Computed values

titanium(III) bromide (TiBr₃) (P1̄) was studied in r2SCAN+U+rVV10 and HSE06, where its strongest infrared line equals 226 cm-1, its strongest infrared line's intensity equals 366 km/mol, its total infrared intensity equals 845 km/mol and its highest polar longitudinal frequency equals 332 cm-1.